Computed values

crystal  space group  case  method  remark  result
H₂Se/C54-TiSi₂(001) adsorption system with a bare substrate  -  0.64 intact molecules per nm²  r2SCAN+rVV10  the thin slab distorts; the surface is metastable, as it has a lower form; at best metastable, as a reacted form is lower in r2SCAN+rVV10  Bader charge on the adsorbate (net, positive for electron loss) -0.01 e; Δφ upon adsorption -0.27 eV
Cl-terminated Si₀.₅Ge₀.₅(100)-(2×1) (one Cl per dimer atom)  -  C atom (in C4H10AlO; bonded to 3 H and C; one of 2 alike) of reacted AlMe2(OiPr) (split into C4H10AlClO (with Cl from the slab, with no bond to the surface) and CH3 (on Ge)), at a coverage of 0.82/nm²  HSE06 ΔSCF on r2SCAN+rVV10 geometries  its lab check passed, but had no case like this; one random arrangement of the alloy; other products may be lower  C 1s core-level binding energy (CLBE, from the surface's pre-adsorption vacuum level, aligned to one measured peak) 289.52 eV
SiCl3N(C(CH3)(NCH(CH3)2))(CH(CH3)2) adsorbed on Ni/Si-terminated NiSi(010) (axes b < a < c)  -  -  rev-vdW-DF2  this method missed its lab check on binding energies; a lower, chelated state may have been missed  Gibbs adsorption energy within the harmonic approximation at 200 °C and 10 Pa 0.23 eV; Gibbs adsorption energy within the harmonic approximation at 300 °C and 10 Pa 0.56 eV; Gibbs adsorption energy within the harmonic approximation at 400 °C and 10 Pa 0.88 eV
ZnInGaO4  R3m  vacancy on O's site, ordered model, (3 Ga + 1 Zn)-coordinated O site, charge +2, no free-carrier scattering, 1e20 defects/cm³, averaged over directions  PBEsol (partly with r2SCAN force constants) + T-matrix and Boltzmann transport  the same calculation in r2SCAN missed its lab check on dopants that give free carriers; the defect's scattering is probably a little low; the change in the bonds probably reaches beyond the atoms calculated; the real, disordered material conducts heat much less well; probably a little high, from the phonon mesh; a lower structure may have been missed; this charge state may not be the stable one  Δ(1/κ) at 300 K 10 m K/kW
gas-phase oxidative addition Ru(cymene) + HF → RuH(cymene)F  -  cymene: p-cymene  r2SCAN-D4//ωB97X-D3(BJ) (ωB97X-V for some structures)  the same calculation in ωB97M-V missed its lab check on activation energies; one step's saddle wasn't found in DFT  relative enthalpy ΔH of the singlet TS in step 2 of 2 at 298 K (separated reactants as zero) -1.2 kJ/mol
zinc-blende gallium monoarsenide  F4̄3m, cubic  F_As center, charge state 0, C_2v symmetry  HSE06 at r2SCAN's lattice  -  ⟨d(F–Ga)⟩ (defect F, 2 neighbors, 64-site cell, 1 k-point) 2.039 Å
wurtzite gallium mononitride  -  Ca_Ga–P_N, μ_tot(q = 0) = 1 μB, μ_tot(q = -1) = 0 μB  r2SCAN  the pair isn't bound at some charges; such values missed their lab check  structural relaxation energy of the q = 0 state from the atomic positions of the q = -1 state 0.39 eV; Huang–Rhys factor in charge state 0, starting from the geometry of charge state -1 12; ħω_eff, charge state q = 0, along the 0/-1 configuration coordinate 25 meV; structural relaxation energy of the q = -1 state from the atomic positions of the q = 0 state 0.50 eV; Huang–Rhys factor in charge state -1, starting from the geometry of charge state 0 15; ħω_eff, charge state q = -1, along the 0/-1 configuration coordinate 27 meV
AlCl₂I(ads) → AlClI(ads) + Cl(ads) on Al-terminated NiAl(100)  -  -  harmonic transition-state theory on optB88-vdW//rev-vdW-DF2  the same calculation in rev-vdW-DF2 missed its lab check on barriers  log10 kf(200 °C) in s⁻¹ 10.2; log10 kf(300 °C) in s⁻¹ 10.7; log10 kf(400 °C) in s⁻¹ 11.1; 300 °C reverse rate constant per site at unit coverages, log10(k/s⁻¹) 10.1; base-10 logarithm of the reactive sticking coefficient at 300 °C 0.0
polar orthorhombic (Pca21) HfO2 with Ag on 6.25% of the cation sites and compensating vacancies on 4.69% of the O sites  -  stress-free, one quasi-random Hf30Ag2O61 cell, uniform polarization reversal through the tetragonal structure  r2SCAN+rVV10  not checked against measurements; the tetragonal structure is no minimum here, so the path may pass by others  ferroelectric switching barrier 30.5 meV per formula unit; energy difference between the reversed and initial states at fixed dopant positions 14.0 meV per formula unit; spontaneous polarisation along c, taken as half the switched charge 39.8 μC/cm2
interstitial N near the interface of SiO2 on Si3N4  -  1.2 Å into the amorphous SiO2 from interface 1, bonded to 1 N at charge +3, bonded to 3 Si at charge -3  TASK  one site in one model; includes a wider rearrangement of the stack; the defect moves or rebonds away from this site; its depth differs with its charge; the same calculation in HSE06 missed its lab check  U_eff (q = -1) 2.14 eV
rutile germanium(IV) oxide  P4₂/mnm, tetragonal  Ta_Ge center, lowest-energy structure taken separately for each charge  HSE06  the supercell may bias an open shell's anisotropy; a charge isn't stable at this strain; not checked against measurements  strain-induced shift in formation energy under +2% in-plane biaxial strain on (001), charge state q = 0 -118 meV
amorphous oxide with a metal composition of In:Ga:Zn = 1:4:1  -  O atom (bonded to 3 Ga; 2.50 Å from the defect) at interstitial H (charge -1; as H on metal; nearest metals Zn at 1.6 Å, Ga at 1.8 Å, Ga at 2.4 Å, Ga at 2.8 Å and Ga at 2.9 Å)  r2SCAN  not checked against measurements; a learned potential made the glass; usually not the lowest form at this charge; includes a lasting rearrangement of the glass; without the cell's charged background, about 0.2 eV higher per unit of positive charge; with the core hole its sign may differ  initial-state O 1s core-level shift (CLS) from the mean O binding energy in the defect-free film 0.20 eV; initial-state contribution to the O 1s binding energy shift, referenced to the same atom with no defect present -0.24 eV
gas-phase dissociative electron attachment e⁻ + V(NtBu)I3 → VI3⁻ + NtBu  -  -  PBE0-D3(BJ)//ωB97X-D3(BJ)  not checked against measurements; the double hybrid and the other functionals disagree  thermodynamic energy threshold E_thr at 0 K 0.45 eV
B1 magnesium monoxide  -  Os_Mg center, μ_tot(q = +3) = 3 μB, μ_tot(q = +2) = 2 μB  HISS  such values missed their lab check  structural relaxation energy of the q = +3 state from the atomic positions of the q = +2 state 1.20 eV; Huang–Rhys factor in charge state +3, starting from the geometry of charge state +2 15; ħω_eff, charge state q = +3, along the +3/+2 configuration coordinate 79 meV; structural relaxation energy of the q = +2 state from the atomic positions of the q = +3 state 1.21 eV; Huang–Rhys factor in charge state +2, starting from the geometry of charge state +3 15; ħω_eff, charge state q = +2, along the +3/+2 configuration coordinate 76 meV
amorphous-phase In₂O₃  -  O atom (bonded to 3 In; 3.33 Å from the defect) at interstitial H (charge -1; as a hydroxyl; nearest metals In at 2.6 Å, In at 2.7 Å, In at 2.8 Å, In at 3.5 Å and In at 3.6 Å)  HSE06 on r2SCAN geometries  such values missed their lab check; a learned potential made the glass; the structure isn't a minimum in HSE06; it may ionize in a larger cell; metals trap two of the electrons, and in HSE06 such forms are almost never as stable as charge +1; includes a lasting rearrangement of the glass  oxygen-17 quadrupolar coupling C_Q 5.21 MHz
amorphous In-Ga-Zn oxide (In:Ga:Zn = 2:3:1)  -  In atom (neighbours O at 2.09, 2.12, 2.15, 2.18, 2.32 and 2.36 Å; nearest metal In at 2.99 Å; 4.01 Å from the defect) at an O vacancy with one H 3.0 Å away (charge 0; as H on metal; the missing O was bonded to 2 In, 1 Ga and 1 Zn; the metals nearest to the vacant site are In at 1.9 Å, In at 2.0 Å, In at 2.6 Å, In at 2.9 Å and In at 3.4 Å)  r2SCAN  not checked against measurements; a learned potential made the glass; the structure isn't a minimum in HSE06; this method's Ga and In couplings were 30 to 70% too small in two measured radicals; the isotropic part lacks core polarization; this form is never the stable one in HSE06  ¹¹⁵In isotropic hyperfine coupling constant 66.9 MHz; principal ¹¹⁵In hyperfine coupling constant of least magnitude 66.2 MHz; middle eigenvalue of the In-115 hyperfine matrix (ordered by magnitude) 66.6 MHz; principal value of A(¹¹⁵In) with the largest magnitude 67.9 MHz